Calculated properties

When iodine replacing sulfur (next to 1 Pt and 2 Zr) in a sheet of ZrPtS2Se2 (25% I doping) is calculated with PBEsol (remark: doubtful), the work function Φ is 5.26 eV.
We ran LDA on a (110)-oriented NbCo2Al surface (#123) (film thickness 7.8 Å) and found that its work function Φ is 4.39 eV.
We ran PBE+rVV10L on a (001)-oriented Li4RhH4 surface (#87) (film thickness 6.1 Å) and found that its work function Φ is 3.25 eV.
When a (001)-oriented ZrTa2C3 surface (#71) (film thickness 4.8 Å) is calculated with AM05, the work function Φ is 4.07 eV.
We ran PBE on the (001) surface of orthorhombic MnP (Pnma) (5.9 Å film) and found that its work function Φ is 5.05 eV.
When a (100)-oriented ordered Ta0.5Nb0.5Se4 surface (#89) (film thickness 17.7 Å) is calculated with r2SCAN, the work function Φ is 5.49 eV.
When a (001)-oriented FeCo5 surface (#10) (film thickness 18.1 Å) is calculated with PBEsol, the work function Φ is 5.23 eV.
When the (11-20) surface of TiNiSi4 (R-3m) (5.5 Å film) is calculated with PBE, the work function Φ is 4.62 eV.
We ran LDA on a thin (001)-oriented layer of indium monophosphide (InP) (ca. 14 Å thick, outermost indium exchanged for boron) and found that its work function Φ is 6.02 eV.
When the (010) surface of W2MoSi6 (Fmmm) (3.9 Å film) is calculated with PBE, the work function Φ is 4.49 eV.
We ran PBEsol on the (100) surface of TiNbO4 (Cmmm) (13.2 Å film) and found that its work function Φ is 4.80 eV.
When a (100)-oriented ordered Ta0.5Nb0.5As0.5P0.5 surface (#44) (film thickness 8.4 Å) is calculated with optB88-vdW, the work function Φ is 4.97 eV.
When a (11-20)-oriented SiC3 surface (#160) (film thickness 8.5 Å) is calculated with PBE+rVV10L, the work function Φ is 4.97 eV.
When a (100)-oriented LaYSi surface (#139) (film thickness 8.9 Å) is calculated with PBEsol, the work function Φ is 2.79 eV.
When a (100)-oriented NiFe surface (#12) (film thickness 16.4 Å) is calculated with PBE, the work function Φ is 4.88 eV.
We ran r²SCAN+rVV10 on a sheet of PbSnSe2Te (R3m) (1 layer) (remark: doubtful) and found that its work function Φ is 4.95 eV.